DFT results

According to PBEsol+SOC, potassium sodium plutonium chloride (KNaPuCl6) (Cm) (remark: doubtful: the cell and its end members may not have kept one structure) has an energy of mixing from K2PuCl6 and Na2PuCl6 in the C2/m structure of 8.381 meV/atom.